DFT results

[MACE-MPA-0 (machine-learned potential)] rhombohedral Sc₂NO [No. 166], neutral point defect V_Sc, 28-atom host supercell, chemical potentials taken from the elemental phases: formation enthalpy = 2.58 eV
[r²SCAN] Nb4AlC2P [P-6m2], neutral Al-on-Nb antisite (site 1 of 2), 32-atom cell, from the pure elements: formation enthalpy = 2.36 eV
[GGA-PBEsol] tetragonal AlScY₂N₄ [No. 82], neutral point defect Sc_Al, 40-atom host supercell, chemical potentials taken from the elemental phases: formation enthalpy = -1.04 eV
[r²SCAN] tetragonal Co₉Se₈ [No. 139], neutral point defect V_Co (7-fold site), 34-atom simulation cell, Se-rich chemical potentials: formation enthalpy = -0.21 eV